tetragonal NaBCl4 (I-42m) / r2SCAN shifted to the HSE06 gap / threshold energy for direct absorption of 1 per micrometer: 7.82 eV / theoretical absorption threshold measured from the band-gap energy: 1.07 eV / threshold energy for direct absorption of 10 per micrometer: 8.27 eV / optical absorption coefficient for vertical transitions at a wavelength of 589 nm: 0.00 per μm / theoretical maximum power conversion efficiency of a 0.5 μm thick solar cell from direct absorption: 0.0 %
CaP2S6 (C2/c) / r2SCAN shifted to the HSE06 gap / threshold energy for direct absorption of 1 per micrometer: 3.28 eV / theoretical absorption threshold measured from the band-gap energy: 0.17 eV / threshold energy for direct absorption of 10 per micrometer: 3.72 eV / optical absorption coefficient for vertical transitions at a wavelength of 589 nm: 0.00 per μm / theoretical maximum power conversion efficiency of a 0.5 μm thick solar cell from direct absorption: 2.5 %
KCeSeS (R3m) / r2SCAN+rVV10 shifted to the HSE06 gap / threshold energy for direct absorption of 1 per micrometer: 3.16 eV / theoretical absorption threshold measured from the band-gap energy: 0.01 eV / threshold energy for direct absorption of 10 per micrometer: 5.35 eV / optical absorption coefficient for vertical transitions at a wavelength of 589 nm: 0.00 per μm / theoretical maximum power conversion efficiency of a 0.5 μm thick solar cell from direct absorption: 2.7 %
calcioaravaipaite (Ca2PbAlF9) / r2SCAN+rVV10 shifted to the HSE06 gap / threshold energy for direct absorption of 1 per micrometer: 7.43 eV / theoretical absorption threshold measured from the band-gap energy: 0.00 eV / threshold energy for direct absorption of 10 per micrometer: 7.46 eV / optical absorption coefficient for vertical transitions at a wavelength of 589 nm: 0.00 per μm / theoretical maximum power conversion efficiency of a 0.5 μm thick solar cell from direct absorption: 0.0 %